Computed values

A15 AuTa3 in #223, vanadium-on-Au substitution, 1 out of 8
functional: GGA-PBEsol
density of electronic states g(E) within roughly 0.4 eV on either side of the Fermi level: 1.010 states/eV per atom

BiSbSe2Te in P21/m
functional: rVV10
lowest optical-branch frequency at the BZ center (negative for an imaginary mode): 36.96 1/cm